| compound | symmetry | case | functional | remark | result |
|---|---|---|---|---|---|
| As4SeS | P3m1, No. 156 | I-for-Se substitution (I_Se) (site 2 of 2), 1 in 6 | rev-vdW-DF2 | - | unit-cell parameter a 3.719 angstrom; c 22.12 angstrom; average of the 3 shortest interatomic distances from the doping site 3.056 angstrom; ΔV/V (per-atom volumes) 3.112 % |
| TiTaSi2 | Immm, No. 71 | Al-for-Si substitution (Al_Si), under +1% of biaxial strain in the (010) plane (on the ordered crystal's own axes), 1 in 16 | MACE-MPA-0 (machine-learned potential) | - | substitution energy 0.1 eV |
| NiRu(101) slab | P4/mmm, No. 123 | 8.5 Å film | DFT-PBE | - | D(E) averaged from about 0.2 eV below to about 0.2 eV above E_F 1.550 states/eV per atom |
| WMoSi4 | C2/m, No. 12 | - | DFT-PBE | doubtful: it includes the strain energy of another functional's geometry | ΔH_f -0.4 eV/atom |